Computed values

wurtzite zinc(II) oxide, Mn_Zn defect, total spin moment of 3 μB in the +2 charge state and 4 μB in the +1 charge state; DD-r2SCAN (remark: such values missed their lab check); effective harmonic phonon energy of the q = +2 potential energy curve in the +2/+1 configuration coordinate diagram 45 meV; E_rel (q = +1, from the q = +2 geometry) 1.29 eV; Huang–Rhys factor on the q = +1 potential energy surface, starting from the q = +2 structure 27; effective harmonic phonon energy of the q = +1 potential energy curve in the +2/+1 configuration coordinate diagram 45 meV
Si-doped monoclinic HfO2 (P21/c) with 6.25% of cation sites substituted, zero stress, one Hf30Si2O64 special quasirandom structure (SQS); r2SCAN+rVV10; Born effective charge Z* of Si (average) 4.08 e; Born effective charge Z* of Hf (average) 5.11 e; Born effective charge Z* of O (average) -2.52 e
amorphous oxide with a metal composition of In:Ga:Zn = 2:1:2, O atom (bonded to 4 In at 2.20 to 2.36 Å), non-defective cell, melt-quench realization 3; HSE06 on r2SCAN geometries (remark: such values missed their lab check; a learned potential made the glass); electric quadrupole coupling constant C_Q of the O-17 nucleus -2.62 MHz
InGaZnO4 (P2/m), N on O's site next to Si on Ga's site, Ga and Zn ordered in rows, charge +1, C1 symmetry, atom: the defect's N, with 1 Si, 1 Ga and 1 Zn as neighbours; r2SCAN; maximum eigenvalue of the atom's 3×3 on-site Hessian block (all other atoms frozen) 25.9 eV/Å²; on-site IFC (intermediate axis, other atoms fixed) 13.9 eV/Å²; on-site force constant along the softest direction (all other atoms fixed) 8.18 eV/Å²
single In atom on unsupported monolayer hexagonal BN with a one-ring, six-atom pore; r2SCAN+rVV10 (remark: this method missed its lab check); binding energy at the most stable site, relative to the free atom (positive = bound) 4.28 eV; energy at the most stable site relative to bulk In -1.64 eV; energy relative to an adatom on the pristine sheet at its deepest site -3.96 eV
gaseous Mo(cod)(CO)2⁻, doublet, anion of: dicarbonyl(1,5-cyclooctadiene)molybdenum; B2GP-PLYP-D3(BJ)//ωB97X-D3(BJ); electronic energy of the quartet relative to the doublet 0.58 eV
orthorhombic Hf0.5Zr0.5O2(100) on amorphous SiO2, Si atom (bonded to 3 O at 1.61 to 1.64 Å and 1 Si at 2.46 Å; 1.2 Å from the defect's centre; 5.5 Å into the amorphous SiO2 from the interface) at an O vacancy (charge 0; 4.6 Å into the amorphous SiO2 from the interface) in a stack; r2SCAN ΔSCF on HSE06 geometries (remark: atoms' shifts narrowly missed their lab check; one small model of the interface; the alloy is an ordered stand-in; the frozen core made Si's shifts 12% too large in test molecules); Si 2p core-level shift relative to the same atom in the defect-free structure -0.43 eV
Ag2BaGe2 (I4/mmm, No. 139), r²SCAN geometry; LAK + Boltzmann transport with a constant mean free path (remark: the same calculation in r2SCAN missed its lab check); low-field Hall coefficient R0 for H ∥ a at T = 295 K 0.466 ×10⁻¹⁰ m³/C; low-field ordinary Hall coefficient RH at 295 K for B ∥ c -0.007 ×10⁻¹⁰ m³/C; directionally averaged low-field Hall coefficient R0 at T = 295 K 0.309 ×10⁻¹⁰ m³/C
α-cristobalite SiO2(101) surface with 2.4 OSi(CH3)3 and 2.4 OH groups per nm², O atom (in C2HF3O2; bonded to C, and to Si of the surface) of reacted CF3COOH (turned into C3H4F3O2 (with CH3 from the slab, on Si)), coverage = 0.61/nm2; PBEsol ΔSCF on r2SCAN+rVV10 geometries (remark: not checked against measurements; one of several forms of this termination; other products may be lower); O 1s binding energy shift relative to O bonded to C in gas-phase CF3COOH -2.35 eV
reaction cod* → cyclo[CH2CH2CHCHCH2CHCHCH]* + H* on Rh(111), cod: 1,5-cyclooctadiene; harmonic transition-state theory on rev-vdW-DF2 (remark: this method missed its lab check on barriers); decadic logarithm of the forward rate coefficient in s⁻¹ at 200 °C 11.5; decadic logarithm of the forward rate coefficient in s⁻¹ at 300 °C 11.7; decadic logarithm of the forward rate coefficient in s⁻¹ at 400 °C 11.9; log10 of the reverse rate constant in s⁻¹ at 300 °C, per site at unit coverages 5.2; log10 of the probability of reaction per surface impingement from the gas at 300 °C 0.0
OH⁻ formation from gaseous SO(OH)2 by electron-induced ion-pair dissociation, leaving SO(OH)⁺, parent molecule: sulfurous acid; CCSD(T)//ωB97X-D3(BJ) (remark: not checked against measurements); reaction threshold energy from thermochemistry at 0 K 10.10 eV
Ge–Ge oxidation by Cl2(aq) in the GeH2(GeH3)-GeH3 cluster model of Ge, oxidation in a single elementary step, 1 molar etchant, 3 more waters included explicitly; LC-ωPBE-D3(BJ)/SMD//B3LYP-D4 (remark: this method missed its lab check; ωB97M-V's barriers for Ge and SiGe are far above those from measured etch rates); ΔG‡(25 °C, largest rise from reactants or any earlier minimum) 120.2 kJ mol⁻¹; lg(k/s⁻¹) per bond from Eyring theory at 25 °C and c(etchant) = 1 mol/L -8.3
bare copper(111), reaction [C6H5S]* + Ru(EtCp)2 → EtCp* + [C6H5S]Ru(EtCp) (Ru(EtCp)2 = bis(ethylcyclopentadienyl)ruthenium) at a full inhibitor layer of benzenethiol (bound by PhSH → C6H5S* + ½ H2; 5.4 per nm²), less one molecule per cell,, 1.48 nm² supercell, gas pressure 10 Pa; transition-state theory on r2SCAN+rVV10 (remark: not checked against measurements; a higher saddle may lie on the way; an inhibitor lifts off the surface, over an unknown barrier; from a constrained structure, not a true saddle; the separated products may be too high; with estimated vibrations); log10 of net reaction events per site per second at 150 °C, disregarding competing reactions -31.4; log10 of net reaction events per site per second at 250 °C, disregarding competing reactions -25.5; log10 of net reaction events per site per second at 350 °C, disregarding competing reactions -21.5
indium gallium oxide (amorphous, 1 In per 1 Ga), Ga atom (neighbours O at 1.84, 1.88, 1.88 and 1.90 Å; nearest metal Ga at 3.07 Å; 4.72 Å from the defect) at an O vacancy (charge +1; the missing O was bonded to 3 Ga; nearest metals Ga at 1.8 Å, Ga at 2.5 Å, Ga at 2.7 Å, In at 3.0 Å and Ga at 3.3 Å); LAK on r2SCAN geometries (remark: a learned potential made the glass; it may ionize in a larger cell; this form is never the stable one in HSE06); l = 0 component of the spin population in the atom's PAW augmentation sphere 0.008 electrons; α minus β p-electron population in the atom's PAW sphere 0.005 electrons; d-projected spin population within the atomic PAW sphere 0.001 electrons
the aqueous cleavage of the Ge-Ge bond of GeH2(GeH3)-GeH3 (a cluster model of germanium) by OH⁻ with N(CH3)4⁺, 3 further explicit waters, etchant at 1 mol/L, its parts already together, direct path with no adduct; LC-ωPBE-D3(BJ)/SMD//B3LYP-D4 (remark: this method missed its lab check; no saddle was found, so a constrained structure stands in for it); Gibbs energy of activation Δ‡G at 25 °C for step 1 (germanium–oxygen bond formation, germanium–germanium bond cleavage and hydrogen transfer) referenced to the separated reactants 100.7 kJ mol⁻¹
appearance of O⁺ from gaseous IrO2Cl2 under electron impact (co-products: IrOCl2 + 2 e⁻); r2SCAN-D4//ωB97X-D3(BJ) (remark: not checked against measurements); reaction threshold energy from thermochemistry at 0 K 17.33 eV
(01-12) surface of α-AlF3 at its hexacoordinate site, ligand transfer F* + GeCl4 → Cl* + GeFCl3, which hands Cl to a top Al atom (originally bonded to 6 F), 1.92 nm² slab cell; r2SCAN+rVV10 (remark: the saddle may be that of another motion); ZPE(TS) − ZPE(adsorbed state) -0.03 eV; ΔZPE‡ (separated reactants → TS) 0.00 eV
gaseous Ir(C5Me5)(CO), name: carbonyl(pentamethylcyclopentadienyl)iridium; ωB97M-V//ωB97X-D3(BJ) (remark: not checked against measurements; a ground state's spin is unsure); first vertical ionization energy 6.33 eV; IE_ad 6.12 eV; EA_v 1.04 eV; EA_adiab 1.29 eV
AlH(CH3)(a) → Al(CH3)(a) + H(a) on the Al-terminated (110) face of Al3Ta; rev-vdW-DF2; Al-H bond length in the transition state (breaking bond) 2.23 Å; rigid-slab imaginary frequency at the first-order saddle point, given as a positive number 138 cm^-1; net atomic Bader charges summed over the adsorbate in the transition state -0.47 e; ZPE correction to the forward barrier -0.08 eV
Sb adsorbed on free-standing monolayer 1T-SnS2; rev-vdW-DF2 (remark: a further charge may be stable); stable defect charge q (EF = midgap) 1 e
unsupported 5-cation-layer (111) slab cleaved from ferroelectric o-ZrO2 (Pca21), P along c, 1 F⁻ added to the P+ surface and 1 H⁺ to the P− surface per 46 Å²; r2SCAN+rVV10 (remark: not checked against measurements); average M–O_4c bond length on the positive polar face 2.19 Å; average net atomic charge (Bader) of oxygen with 4 cation neighbors at the polarization's positive face -1.35 e
Zn-substituted wurtzite GaN, 6.25% on cation sites, with 2.08% of N sites vacant to compensate, zero stress, single Ga45Zn3N47 SQS, homogeneous polarization switching via the nonpolar h-BN-like phase; r2SCAN (remark: the same calculation in r2SCAN+rVV10 missed its lab check; real films switch at far lower fields); intrinsic coercive field for forward switching, from the steepest slope of the energy path 41.8 MV/cm; intrinsic coercive field for backward switching, from the steepest slope of the energy path 41.8 MV/cm
4H-SiC (P63mc), C on Si's site next to C on Si's site, 4H polytype, charge +2, C1 symmetry, local vibrational mode: the 3rd highest of 4 found about its light atoms; RPBE at r2SCAN's lattice (remark: the structure may be metastable in r2SCAN; the structure changed as it relaxed; further local modes may be missing; may lie within the host's longitudinal optical band); ω_harm 1000 cm^-1
SiCl4 on Ru(0001)-(1×1)-H with H in fcc hollow sites, intact molecule, surface coverage 0.99 nm^-2; r2SCAN+rVV10 (remark: not checked against measurements); adsorption energy, negative when adsorption is favourable -0.44 eV